low-density amorphous InGaZnO4 (5.24 g/cm³), O atom (bonded to 1 In, 1 Ga and 2 Zn at 1.87 to 2.38 Å), sample 8, generated by quenching, no defect introduced by r²SCAN with semicore states (remark: such values missed their lab check; a learned potential made the glass) -> C_Q(¹⁷O) -3.19 MHz